Task: estimate the PET-OMat-S (machine-learned potential) result for Al$_{2}$LaO$_{6}$Ti (R32).
Answer: lowest optical phonon at the zone centre (negative if imaginary) -222.6 cm⁻¹

Task: estimate the PBEsol result for FeNiSi$_{4}$ (P4/mmm).
Answer: lowest optical phonon at the zone centre (negative if imaginary) 179.2 cm⁻¹

Task: estimate the GFN1-xTB (tight binding) result for BN (Fmm2) (-3.6% biaxial strain in the (010) plane).
Answer: lowest optical phonon at the zone centre (negative if imaginary) 571.9 cm⁻¹

Task: estimate the SevenNet-0 (machine-learned potential) result for GeO$_{8}$Si$_{2}$Sn (C2/m).
Answer: lowest optical phonon at the zone centre (negative if imaginary) 137.7 cm⁻¹

Q: What does PBE give for wurtzite InSb (P63mc) (+1% biaxial strain in the (10-10) plane)?
A: The lowest optical phonon at the zone centre (negative if imaginary) is 29.41 cm⁻¹.

Q: What does PET-MAD-S 1.6 (machine-learned potential) give for Ba2MgCl6 (P-3m1)?
A: The lowest optical phonon at the zone centre (negative if imaginary) is -167.2 cm⁻¹.

Q: What does PBEsol+D3(BJ) give for 2H-CuGaO$_{2}$ (P6$_{3}$/mmc) (biaxially strained by -1.5% in the (0001) plane)?
A: The lowest optical phonon at the zone centre (negative if imaginary) is 47.02 cm⁻¹.

Q: What does PET-MAD-S 1.6 (machine-learned potential) give for Pb$_{5}$STe$_{4}$ (I4/mmm)?
A: The lowest optical phonon at the zone centre (negative if imaginary) is -103.2 cm⁻¹.

Q: What does PBEsol give for cubic BaF$_{2}$ (Fm$\bar{3}$m)?
A: The lowest optical phonon at the zone centre (negative if imaginary) is 185.8 cm⁻¹, the mean electronic relative permittivity is 2.391, the long-wavelength refractive index (mean over directions) is 1.546 and the birefringence (extraordinary less ordinary index) is 0.000.
In the lab, it shows an electronic permittivity of 2.157 (fluorite, 80 K) and a refractive index of 1.47 (nominal over transparency range).

Q: What does EAM (force field) give for CoCu$_{2}$Ni$_{2}$ (R$\bar{3}$m)?
A: The lowest optical phonon at the zone centre (negative if imaginary) is 75.49 cm⁻¹.

Q: What does non-SCC DFTB (tight binding) give for SiO2 (P6222) (-3% biaxial strain in the (10-10) plane)?
A: The lowest optical phonon at the zone centre (negative if imaginary) is -113.8 cm⁻¹.

Task: estimate the PBEsol result for LaO$_{4}$Ta (C2/c).
Answer: lowest optical phonon at the zone centre (negative if imaginary) 101.1 cm⁻¹